AlHMe2 adsorbed on α-cristobalite SiO2(101) with 4.9 single silanols per nm², coverage 0.61 per nm², intact
functional: r2SCAN+rVV10
surface deformation energy: 0.38 eV
E_def(adsorbate): 0.30 eV
interaction energy between the distorted adsorbate and distorted surface: -2.02 eV
dispersion component of the adsorption energy from the nonlocal correlation functional: -0.20 eV